Task: estimate the DFT (r2SCAN) result for Cl at the C position (next to 1 Nb, 4 Ta and 1 Ti) in Ta₂Nb₃TiC₆ (Pm, #6) (with 8.33% chlorine).
Answer: lattice constant a 5.523 Å, unit-cell parameter b 3.201 Å, c-axis length 7.830 Å, avg. dopant–NN distance (6 neighbors) 2.501 Å and per-atom volume change ΔV/V_0 4.391 %

Task: estimate the DFT-PBE result for Zr₂Ti₂VN₅ (Immm, #71) (remark: not the ground state).
Answer: lattice constant a 3.100 Å, unit-cell parameter b 4.412 Å, c-axis length 15.53 Å, ρ_calc 6.243 g/cc, mean nearest-neighbor separation 2.167 Å and minimum atomic pair distance r_min 2.117 Å

Task: estimate the DFT-PBEsol result for P at the O position (site 3 of 3) in Mg₃Zn₂O₅ (R3̄m, #166) (on 1 of 20 sublattice sites).
Answer: lattice constant a 3.033 Å, c-axis length 37.35 Å, avg. dopant–NN distance (6 neighbors) 2.317 Å and per-atom volume change ΔV/V_0 4.491 %

Task: estimate the DFT (r2SCAN) result for ThReB4 (Cmmm).
Answer: lattice constant a 7.479 Å, unit-cell parameter b 9.571 Å and c-axis length 3.739 Å

Task: estimate the DFT-PBE result for In at the Mg position in MgFeB₄ (P6/mmm, #191) (on 1 of 4 sublattice sites).
Answer: lattice constant a 3.017 Å, c-axis length 6.779 Å, avg. dopant–NN distance (12 neighbors) 2.570 Å and per-atom volume change ΔV/V_0 3.485 %

Task: estimate the DFT-PBEsol result for TiO₂ (P6₂22, #180).
Answer: lattice constant a 5.706 Å, c-axis length 6.267 Å, ρ_calc 2.252 g/cc, mean nearest-neighbor separation 1.806 Å and minimum atomic pair distance r_min 1.806 Å
In the lab, TiO2 (phase not stated) shows a density of 4.25 g/cm³ (theoretical density).

Q: What does DFT-PBEsol give for NbP (I4₁md, #109)?
A: The lattice constant a is 3.319 Å, the c-axis length is 11.28 Å, the ρ_calc is 6.618 g/cc, the mean nearest-neighbor separation is 2.518 Å and the minimum atomic pair distance r_min is 2.518 Å.
Experimentally, it has a = 3.325, c = 11.38 Å (NbP type, room-temperature phase) and a density of 6.5 g/cm³ (tetragonal, 298 K).

Task: estimate the DFT-PBE result for tetragonal rutile VO₂.
Answer: lattice constant a 4.588 Å and c-axis length 2.843 Å
Experimentally, it has a = 4.54 Å (rutile, X-ray diffraction).

Q: What does PBE+D3(BJ) give for P at the S position (site 3 of 4) in WMo₃S₄Te₄ (Pm, #6) (with 25% phosphorus)?
A: The lattice constant a is 6.053 Å, the unit-cell parameter b is 3.309 Å, the c-axis length is 12.17 Å, the avg. dopant–NN distance (3 neighbors) is 2.414 Å and the per-atom volume change ΔV/V_0 is -1.954 %.

Q: What does DFT-PBEsol give for Ni₂SiGe (Pmc2₁, #26)?
A: The lattice constant a is 3.393 Å, the unit-cell parameter b is 5.640 Å, the c-axis length is 5.226 Å, the ρ_calc is 7.242 g/cc, the mean nearest-neighbor separation is 2.294 Å and the minimum atomic pair distance r_min is 2.270 Å.

Task: estimate the DFT-PBE result for Hf at the La position in hexagonal La₂O₃ (P3̄m1, #164) (on 1 of 12 sublattice sites).
Answer: lattice constant a 3.910 Å, c-axis length 6.108 Å, avg. dopant–NN distance (7 neighbors) 2.234 Å and per-atom volume change ΔV/V_0 -2.585 %

Task: estimate the DFT-PBE result for Sc at the Y position in A-type Y₂O₃ (on 1 of 18 sublattice sites).
Answer: lattice constant a 3.658 Å, c-axis length 5.903 Å, avg. dopant–NN distance (7 neighbors) 2.386 Å and per-atom volume change ΔV/V_0 -0.606 %